Simulation summary

At the DFT (r2SCAN) level, F diffusion along the Σ3 (110) twist grain boundary in bcc Mo (remark: this method missed its lab check) shows an E_seg relative to the most stable bulk Mo site (negative = bound) of -0.83 eV. At the RPBE level, Nb diffusion along the coincidence interface of Mo(110) with Ti-terminated TiN(111) (14:13 surface unit cells, twist angle 0.8°, in-plane strain in TiN of 0.2% and -2.7%) (remark: the same calculation in r2SCAN missed its lab check; an idealized interface) shows an E_seg relative to the most stable bulk Mo site (negative = bound) of 0.08 eV.